Simulation summary

- Sc₃MgC₄ (space group No. 71), spin-orbit: if heavy: r²SCAN α²F-weighted log-average phonon energy from r2SCAN, including any correction for SOC 32.5 meV, defect-free London length λL 77 nm, coherence length ξ of the defect-free superconductor from r2SCAN, with any correction for spin-orbit interaction 3688 nm, r2SCAN λ⟨ω²⟩ with spin-orbit correction where applied 811 meV²
- orthorhombic ZnAs: r²SCAN largest principal value of the r2SCAN BTE lattice thermal conductivity tensor at 300 K 3.57 W m-1 K-1, relative increase in r²SCAN κ_lat at T = 300 K on removing phonon-isotope scattering 0.52 %
- NiAsO₃ (space group No. 162), temperature: 300: Boltzmann equation in r²SCAN+U mean relative phonon linewidth at 300 K (BTE, r2SCAN+U) 1.40 %, wave-like tunneling fraction of the lattice thermal conductivity at 300 K from the Boltzmann transport equation with r2SCAN+U 1.00 %
- tavorite LiCr(PO₄)F: r²SCAN+rVV10 E_form -2.67 eV atom⁻¹